{"formula": "In4NP2Sb", "sg": "P3m1", "xc": "PET-MAD-S 1.6 (machine-learned potential)", "energy of formation [eV/atom]": -0.08}